DFT results

When K₄PbI₆ in R3̄c, #167 is calculated with r2SCAN+rVV10, the shear modulus is 6 GPa and the Young's modulus is 17 GPa.